Calculated properties

ωB97M-V//r2SCAN+rVV10 run on WCl5 on the fluorinated (001) surface of monoclinic HfO2 carrying 7.6 bridging F atoms per nm², 0.95 intact molecules per nm² (remark: not checked against measurements; one of several forms of this termination; the surface is metastable, as it has a lower form) finished: E_slab+ads − E_slab − E_ads,free = -2.06 eV
PBE0-D3(BJ) run on gaseous Al(GeH3)Cl2 finished: dipole moment = 1.46 D, HOMO eigenvalue = -8.28 eV, calculated energy difference between the LUMO and the HOMO = 6.49 eV, zero-point vibrational correction = 69.4 kJ/mol, standard-state entropy at 298 K = 382 J/(mol K), harmonic wavenumber of the strongest infrared band = 780 cm⁻¹
rev-vdW-DF2 run on bulk solid Mo(C6H6)(CO)3, molecular solid, P21/m, 2 f.u. per primitive cell (remark: this method missed its lab check on differences between like compounds) finished: ΔZPVE (solid → vapor) = -4.5 kJ/mol
CCSD(T)//ωB97X-D3(BJ) run on gas-phase dissociative electron attachment e⁻ + Ta(NEt)H3 → TaH3⁻ + NEt (remark: not checked against measurements) finished: 0 K thermochemical threshold energy = 5.88 eV
LAK ΔSCF on r2SCAN geometries run on amorphous InGaZnO4, O atom (neighbours Zn at 2.05 Å (which has 5 O), In at 2.12 Å (5 O), In at 2.18 Å (5 O), In at 2.27 Å (5 O); 2.72 Å from the defect) at an O vacancy holding one H (charge +1; as H on metal; the missing O was bonded to 3 In and 1 Zn; nearest metals In at 2.1 Å, In at 2.3 Å, In at 2.4 Å, Zn at 2.4 Å and Zn at 3.0 Å) (remark: not checked against measurements; a learned potential made the glass; without the cell's charged background, about 0.2 eV higher per unit of positive charge) finished: O 1s XPS binding energy shift vs. the mean over O atoms in the defect-free film = -0.03 eV
ωB97X-D3(BJ) run on gaseous V(OH)3⁻, quartet, anion of: trihydroxovanadium finished: r(V-O) (center to ligand) = 1.911 angstrom, O–V–O angle = 120 degrees
transition-state theory on HSE06-D3(BJ)//r2SCAN+rVV10 run on H-covered Ge(110), reaction H* + H* → H2(g) (recombinative desorption) at two top atoms that surface each other across a trough (Ge-H and Ge-H), surface supercell of 1.36 nm² (remark: r2SCAN+rVV10 missed its lab check on barriers) finished: log10(k/s⁻¹) at 300 °C = -0.9, log10(k/s⁻¹) at 400 °C = 1.4, log10(k/s⁻¹) at 500 °C = 3.2
optB88-vdW//rev-vdW-DF2 run on Rh2Zn11 (space group I-43m) (remark: not checked against measurements) finished: harmonic formation enthalpy at 298 K = -0.235 eV per atom